Formula, Symmetry, Functional, DOS at the Fermi level [per eV per atom]
Cs5Au3F, #140, r²SCAN, 0.55
Sc2Pt4InGe, Amm2, r²SCAN, 0.32
TiF, #166, r2SCAN+U+rVV10, 0.14
Li7Ba2, #166, r²SCAN, 0.65